YPt₂Si₂ (space group P4/nmm, tetragonal) was studied in GGA-PBE, where its formation energy from the elements equals -1.09 eV per atom.

Within GGA-PBE, K₄PbMnTe₄ (space group I4̄, tetragonal) is found to have a highest magnetic moment on any atom of 4.25 Bohr magnetons, a Js of 0.00 T and an energy of the lowest non-ferromagnetic order relative to the ferromagnetic state of -13 meV per magnetic atom.

VOF (vanadium(III) oxyfluoride) (space group Pmmn, orthorhombic) was studied in r2SCAN+rVV10, where its energy of the lowest non-ferromagnetic order relative to the ferromagnetic state equals -4 meV per magnetic atom.

Within r2SCAN+U, ZnMnFeO₄ (space group C2/c, monoclinic) (remark: the magnetic order is undecided) is found to have a magnetization M of 0.14 μB/atom.